Simulation summary

| formula | space group | case | method | density of states within about 0.4 eV of the Fermi level [states/eV per atom] |
|---|---|---|---|---|
| TaB2 | P-3m1 | Y substituting for Ta, 1 in 18 | r²SCAN | 0.296 |